Computed values

amorphous In2O3, In atom (bonded to 5 O; 3.50 Å from the defect) at an O vacancy (charge +2; the missing O was bonded to 3 In; nearest metals In at 2.3 Å, In at 2.3 Å, In at 2.6 Å, In at 3.0 Å and In at 3.5 Å); r2SCAN (remark: such values missed their lab check, which had only other elements; a learned potential made the glass; includes a lasting rearrangement of the glass); ¹¹⁵In quadrupolar coupling constant C_Q: 244 MHz; asymmetry ηQ of the quadrupole coupling tensor: 0.81
single F adatom on 4% biaxially tensile-strained freestanding monolayer 2H-MoS2; rev-vdW-DF2; equilibrium charge state at midgap: 0.00 e
NiSi(010) surface step SiH3I(ad) → SiH3(ad) + I(ad) (Ni/Si-terminated, cell edges b < a < c); harmonic transition-state theory on RPBE//rev-vdW-DF2 (remark: a pose with a barely broken bond is lower; it probably has a faster way to split); common logarithm of the rate constant of the back reaction in s⁻¹ per site, at 300 °C and unit coverages: 6.5
gas-phase silylation Hf(N(CH3)2)3Cp + Si2H6 → Hf(N(CH3)2)2(SiH3)Cp + SiH3N(CH3)2; PW6B95-D3(BJ)//ωB97X-D3(BJ) (remark: not checked against measurements); 298 K activation enthalpy for the singlet channel measured from the separated-reactant asymptote: 53.1 kJ/mol
titanium substituted for molybdenum at the (114)[1-10] symmetrical tilt grain boundary in C11b-structured MoSi2, most compressed Mo substitutional site, solute coverage 1/0.81 nm⁻²; r2SCAN (remark: not checked against measurements); segregation energy from substitutional solution in the MoSi2 bulk (negative when the solute is bound): -0.12 eV
(2×1)-reconstructed Si(100) carrying one H on every dimer atom, etch step F2(g) → 2 F (together on a further Si), with the surface's Si-Si and Si-H parted, and Si-H formed (the first reaction of F2 near the Si-Si dimer bond of (*Si)2(*SiH)SiF), 1.18 nm² surface cell; transition-state theory on HSE06-D3(BJ)//r2SCAN+rVV10 (remark: r2SCAN+rVV10 missed its lab check on barriers; another bond may react more easily; the saddle may be that of another motion); log10 of the reaction rate per free site (s⁻¹) from the gas at 1 Torr and 25 °C: 3.2; log10 of the reaction rate per free site (s⁻¹) from the gas at 1 Torr and 250 °C: 3.4; log10 of the reaction rate per free site (s⁻¹) from the gas at 1 Torr and 600 °C: 3.7
cleavage of SiH4* into SiH3* and H* on the (0001) face of ruthenium predosed with 3.1 Me-amd per square nanometre, 1.59 nm² cell, Me-amd: N,N'-dimethylacetamidinate; harmonic transition-state theory on r2SCAN+rVV10//rev-vdW-DF2 (remark: the same calculation in rev-vdW-DF2 missed its lab check on clean surfaces' barriers; any barrier to entering the layer is left out); log10 γ (reaction probability per gas-phase collision with the surface, no blocking by the layer, 300 °C): 0.0
C (No. 227), V_{C}–Al_{C} center, charge -1, spin 1, about D3d symmetry, nucleus: C with 4 C at 1.53 to 1.55 Å, 2.45 Å from the atom with the most spin, mean of 12 alike; PBEsol on HSE06 geometries; isotropic ¹³C hyperfine coupling constant: 4.40 MHz; anisotropic ¹³C HFC A_aniso (A∥ = A_iso + 2A_aniso): 1.23 MHz; atomic spin population (Voronoi partitioning): 0.017 electrons